DFT results

| crystal | space group | system | theory | remark | result |
|---|---|---|---|---|---|
| Ga2SiTe | I-42d | - | HSE06 with spin-orbit coupling where it matters, over all directions | - | average electron effective mass 0.38 m_0 |
| AlGe | P-1 | (001) surface | DFT (r2SCAN) | perhaps lowered by a distortion | surface energy σ 0.41 J/m^2 |
| Ba4KSb3O | I4/mcm | - | DFT (r2SCAN) | - | modulus of elasticity in shear 18 GPa; Young's modulus 45 GPa |
| Sn2BeMgP4 | I-4 | - | B3LYP | - | theoretical energy band gap 2.14 eV |
| Mn3WB4 | Pmm2 | - | DFT (r2SCAN) | - | atomic volume 9.0 Å³/atom |
| Sr3Ge2O7 | I4/mmm | temperature: 300, mass of: Ge, mass: 47.9 | Boltzmann equation in r2SCAN, with Ge's mass set to 47.9 | - | orientation-averaged phonon thermal conductivity at 300 K from the Boltzmann transport equation using r²SCAN and a modified mass for one element 8.20 W m-1 K-1; largest eigenvalue of κ_lat (r2SCAN, phonon BTE, T = 300 K, one element's mass altered) 9.61 W m-1 K-1; r2SCAN BTE phonon thermal conductivity κ_ph in the direction of poorest heat conduction at 300 K, with one element assigned a different mass 5.37 W m-1 K-1; r2SCAN-BTE phonon thermal conductivity anisotropy factor (highest/lowest direction) at 300 K after changing the atomic mass of one element 1.79; orientationally averaged lattice thermal conductivity κ_l at 300 K with monoisotopic elements and mass substitution on one species (Peierls–Boltzmann equation, r2SCAN) 8.24 W m-1 K-1; r²SCAN BTE mode-averaged phonon linewidth normalized by frequency at 300 K with mass substitution on one element 2.42 % |
| Mn2BaO4 | Pbcn | - | r2SCAN+U | - | α_V/3 (r2SCAN+U, full QHA, 300 K) 12.0 10⁻⁶/K; proportion of the positive part of the thermal expansion coefficient α at 300 K cancelled by phonons with Grüneisen parameter γ < 0, from r2SCAN with a Hubbard U correction 0.00 %; r2SCAN+U thermoelastic relaxation strength Δ at 300 K 12.78 parts per thousand |
| Bi2Zr | I4/mmm | - | r2SCAN+rVV10 | - | intraband plasma frequency for a-axis polarisation 5.69 eV; b-axis plasma frequency 5.69 eV; ω_p,c 6.16 eV; ω_p (maximum over directions) 6.16 eV |